Computed values

## 4H-SiC (P63mc), Sc on Si's site next to a vacancy of Si, on the quasi-cubic site of Si and the quasi-cubic site of Si, net spin 2 μB at charge -1 and 3 μB at charge -2, in a metastable form at charge -2
r2SCAN results
remark: the same atoms are lower as another defect; the spin is unsure; a lower electronic state was found; the pair isn't bound at some charges; such energies were too low in their lab check
vertical photoionization energy (electron release from charge -2): 1.49 eV
vertical emission energy if radiative (hole capture at charge -2): 1.12 eV

## monoclinic hafnia (P21/c, #14), Ca_{Hf}-V_{O}, 3-fold Hf-coordinated O site, mean distance 2.08 Å, total magnetic moment 0 μB for q = +2 and 1 μB for q = +1, metastable configuration for q = +2
DD-r2SCAN results
remark: may be a broken-symmetry spin state; one charge is never the lowest (negative U); the host also self-traps holes; such values missed their lab check
vertical photoionization energy (hole release from charge +2): 2.12 eV

## monoclinic zirconium dioxide, Tc_{Zr} center, total spin moment of 1 μB in the -4 charge state and 0 μB in the -5 charge state
HISS results
remark: one charge is never the lowest (negative U); such values missed their lab check
vertical photoionization energy (electron release from charge -5): 1.35 eV

## alpha-quartz silica (P3221, #154), S_{O}-Sn_{Si}, total spin moment of 0 μB in the 0 charge state and 1 μB in the -1 charge state
HSE06 results
remark: such energies were too low in their lab check
vertical photoionization energy (electron release from charge -1): 3.52 eV
vertical emission energy if radiative (hole capture at charge -1): 4.30 eV